{"compound": "monoclinic hafnia", "space_group": "P21/c, monoclinic", "system": "Os at the Hf position (Os_Hf), charge 0, spin 1, about C1 symmetry, nucleus: Hf with 7 O at 2.04 to 2.29 Å, 3.35 Å from the atom with the most spin, mean of 2 alike", "method": "DD-PBE0 on HSE06 geometries", "remark": "hardly checked against measurements for such a metal; the isotropic part lacks core polarization", "isotropic ¹⁷⁷Hf hyperfine coupling a [MHz]": 8.37, "axial ¹⁷⁷Hf hyperfine coupling b (A∥ = a + 2b) [MHz]": 0.47}